First-principles data

According to r2SCAN, H_i at the SiO2/Al0.25Ga0.75N interface for both polarities of Al0.25Ga0.75N (in a-SiO2, 3.6 Å from interface 2 with the N face (000-1) of Al0.25Ga0.75N, relaxed with 1 O bond(s) at charge +1 and 1 Ga bond(s) at charge -1) (remark: one site in one model; includes a wider rearrangement of the stack; the same calculation in HSE06 missed its lab check) has an energy of the +1/-1 transition level relative to the valence-band edge of Al0.25Ga0.75N of 2.70 eV.

At the HSE06 level, a Si dangling bond (backed by three N) with the Si replaced by Sb, near the interface of Si3N4 on the polar faces of Al0.25Ga0.75N (a-Si3N4/Al0.25Ga0.75N(000-1) N-face, interface 2, 5.1 Å into the a-Si3N4) (remark: one site in one model; this method missed its lab check) shows an energy of the -1/-2 transition level relative to the valence-band edge of Al0.25Ga0.75N of 3.58 eV.